Simulation summary

pyrite-type MgSe2 (Pa-3)
functional: DFT-LDA
remark: doubtful: it includes the strain energy of another functional's geometry
formation energy from the elements: -0.86 eV/atom